DFT results

r²SCAN+rVV10 gives Ti-substituted Pca2₁ Hf0.5Zr0.5O2, 6.25% of cation sites ((111) layer biaxially strained by +1%, one Hf15Zr15Ti2O64 quasirandom cell, no configurational averaging) an effective coordination number of O of 3.3 and a mean bond length of O of 2.128 Å.
r²SCAN+rVV10 gives P21/c ZrO2 co-doped with 3.12% Ga and 3.12% Sc on the cation sublattice, charge-compensated by vacancies on 1.56% of O sites (fully relaxed, single Zr30GaScO63 SQS) an effective coordination number of O of 3.4 and a mean bond length of O of 2.135 Å.